Q: What does r2SCAN give for Ru at the Cu(111)/TaN(0001) coincidence interface with N-terminated WC-type TaN (most stable site, solute coverage 1 atom per 0.66 nm², 4:3 coincidence cell, 30° rotation, TaN strained -0.6% and -0.6%) (remark: an idealized interface, with no sites tried inside the TaN)?
A: The shortest Ru-N distance from the solute is 2.05 Å, the shortest Ru-Cu distance from the solute is 2.50 Å, the Bader charge of the Ru solute is 0.32 e, the Hirshfeld magnetic moment of the Ru solute is 0.00 μB and the Voronoi volume of the Ru solute is 11.0 Å³.